Calculations on GeS2Se2Sn (space group No. 10) with PET-OMat-S (machine-learned potential) (remark: doubtful: it includes the strain energy of another functional's geometry) yield a formation energy from the elements of -0.21 eV per atom.
With DFT (LDA), we obtain for a neutral Mg monovacancy in MgO2Zn (space group No. 166) (under -1.5% of biaxial strain in the (0001) plane ({111} on the underlying cubic axes), 28-atom cell, from the pure elements) (remark: doubtful: it includes the strain energy of another functional's geometry) an E_f of 7.02 eV.
With DFT (PBE), we obtain for Hf substituting for Ta (next to 8 Ta) in Ta2W (space group P4/mmm) (1 in 16) a density of states within about 0.4 eV of the Fermi energy of 0.946 states/eV per atom.
Calculations on a neutral Si monovacancy (site 7 of 8) in GeSi4 (space group No. 160) (30-atom cell) with GFN1-xTB (tight binding) yield a calculated HOMO-LUMO energy gap ΔEHL of 0.000 eV.
Calculations on Na6Sn2Zn(010) surface (space group No. 12) (8.2 Å film) with PET-OMat-S (machine-learned potential) yield a surface energy γ of 0.34 J/m^2.
Calculations on NbSe4W (space group No. 12) with r²SCAN+rVV10 (remark: doubtful) yield a density of states within about 0.4 eV of the Fermi energy of 0.427 states/eV per atom.
Calculations on N substituting for S in rock-salt SrS (space group Fm-3m) (1 in 16) with vdW-DF-C09 yield a net μ_spin per cell of 1 μ_B and a maximum local spin moment of 0.743 μ_B.
With DFT (r2SCAN), we obtain for yttrium dodecaboride (space group No. 225) (remark: doubtful) a density of states within about 0.4 eV of the Fermi energy of 0.073 states/eV per atom.
With DFT (r2SCAN), we obtain for the (100) surface of HfO2 (space group P42/nmc) (7.2 Å film) an ionization potential (IP) of 6.15 eV.
Calculations on Mo2NbS8W (space group No. 187) with GFN1-xTB (tight binding) (remark: doubtful: the cell and its end members may not have kept one structure) yield an excess enthalpy over a mechanical mixture of P-6m2 WMoS4 and P-6m2 NbMoS4 of -3.075 meV per atom.
Calculations on neutral C at an interstitial site in ClCrO4Sr2 (space group No. 57) (32-atom cell) with r²SCAN+rVV10 yield a net μ_spin per cell of 6 μ_B and a maximum local spin moment of 1.332 μ_B.
With PW91, we obtain for HfNbV4 (space group No. 166) a cell volume per atom of 15.8 A^3/atom.
Calculations on As2F2NPSb4 (space group No. 8) with DFT (PBEsol) (remark: doubtful: it includes the strain energy of another functional's geometry) yield a formation energy from the elements of -0.33 eV per atom.
With DFT (PBEsol), we obtain for substitutional Sb on the Sn site in a sheet of HfMoS6Sn (1 in 4) (remark: doubtful) a maximum local spin moment of 0.400 μ_B.
Calculations on AlHf4N2Sc (space group No. 187) with PBE+rVV10L yield a calculated bandgap of 0.00 eV.
Calculations on a neutral Ge vacancy (site 2 of 2) in HfZrGe2O8 (space group I-4) (24-atom cell) with DFT (PBE) yield a net μ_spin per cell of 4 μ_B and a maximum local spin moment of 0.724 μ_B.
Calculations on a (110) slab of Al2Cu (about 8 Å thick) with DFT (PBEsol) yield a vacuum work function of 4.68 eV.
Calculations on Al2AsP (space group P21/m) with DFT (LDA) (remark: doubtful) yield an average electron effective mass of 0.18 mₑ.
Calculations on rock-salt cadmium(II) oxide(001) surface (11.8 Å film) with PBE+D3(BJ) (remark: doubtful) yield a vacuum work function of 4.88 eV.
Calculations on 1T-TaS2 (space group P-3m1) with DFT (LDA) yield a formation energy from the elements of -1.22 eV per atom. Experimentally, TaS2 (hexagonal) has a formation enthalpy of -354 kJ/mol (298 K).
Calculations on the (11-20) surface of AlTaCSi (space group R3m) (6.1 Å film) with AM05 (remark: doubtful: it includes the strain energy of another functional's geometry) yield a surface energy γ of 2.20 J/m^2.
Calculations on FeSi-type ruthenium monosilicide(001) surface (space group No. 198) (7.1 Å film) with DFT (PBEsol) yield a vacuum work function of 4.78 eV.
With r²SCAN+rVV10, we obtain for substitutional Pb on the Ga site in wurtzite gallium(III) arsenide (space group No. 186) (1 in 24) (remark: doubtful) a net μ_spin per cell of 0.250 μ_B and a maximum local spin moment of 0.023 μ_B.
With DFT (PBEsol), we obtain for N2NbTi(001) surface (space group No. 141) (8.6 Å film) a density of states within about 0.2 eV of the Fermi energy of 0.512 states/eV per atom.